DFT results

We ran rev-vdW-DF2 on the reaction RhH(PF3)4* → Rh(PF3)4* + H* on Rh(111) precovered with 7.6 H per nm² (1.57 nm² cell) and found that its transition-state Rh–H bond length for the bond being broken is 2.40 Å, its ν$_{imag}$ of the transition state (magnitude, slab frozen) is 445 1/cm, its q$_{ads}$(TS), net Bader charge is -0.40 e and its change in forward activation energy on including zero-point energy is -0.05 eV.